Formula  Space group  System  Functional  Remark  Result
amorphous SiO2 with 4.1 OH per nm²  -  etch step (*O)2SiCl2 + HF(g) → (*O)SiCl2F + *OH (HF breaking the Si-O back bond; once the site has reacted with 1 HCl), at the Si that starts bonded to O at 1.60, O at 1.61, Cl at 2.02 and Cl at 2.04 Å, whose 1.61 Å bond breaks, 1.45 nm² cell  r2SCAN+rVV10  not checked against measurements; one patch of a glass that a learned potential made; one site of one small amorphous model; the surface is metastable, as it has a lower form  E_ads = E(surface + reactant) − E(surface) − E(reactant) -0.70 eV; product energy relative to the separated reactants -0.75 eV
InGaZnO₄  P2/m  Ga-on-Zn antisite defect paired with a N atom occupying an O lattice site (GaZn–NO), Ga and Zn ordered in rows, charge +1, spin 1/2, on the O site with 2 Ga and 2 Zn at a mean 2.03 Å, about Cs symmetry, nucleus: Ga with 4 O at 1.87 to 2.17 Å and 1 N at 1.96 Å, 1.96 Å from the atom with the most spin, mean of 2 alike  r2SCAN on HSE06 geometries  -  CQ(⁶⁹Ga) 13.3 MHz; Voronoi spin population of the atom -0.009 electrons
CF2 adsorbed on hydroxylated monoclinic HfO2(-111), with 2.3 terminal OH, 2.3 bridging OH and 2.3 H2O per nm²  -  coverage 0.76 per nm², intact  r2SCAN+rVV10  at best metastable, as a reacted form is lower in r2SCAN+rVV10; a bond of the surface opens  shortest interfacial F-Hf bond, adsorbate F to substrate Hf 2.62 angstrom; shortest interfacial C-Hf bond, adsorbate C to substrate Hf 2.36 angstrom; shortest interfacial C-O bond, adsorbate C to substrate O 1.38 angstrom; largest C-F bond length change upon adsorption 0.225 angstrom
SiCl₂(CH₃)₂ adsorbed on the Ru (0001) facet  -  -  RPBE//rev-vdW-DF2  the same calculation in rev-vdW-DF2 missed its lab check  energy of adsorption (negative = exothermic) 0.47 eV; E_f (vs. CH₄(g), SiH₄(g), HCl(g), H₂(g)) -0.54 eV